Simulation summary

ordered Ta0.5Nb0.5C (space group #156)
functional: DFT (PBEsol)
a-axis lattice constant: 3.027 Å
lattice parameter c: 5.718 Å